First-principles data

formula & symmetry & method & remark & enthalpy of mixing ΔH_mix from the R3 end members NiGaSi₂O₆ and NiGaSn₂O₆ [meV per atom] \\
\hline
NiGaSnSiO₆ & R3 & r2SCAN+rVV10 & doubtful: it includes the strain energy of another functional's geometry & 37.13 \\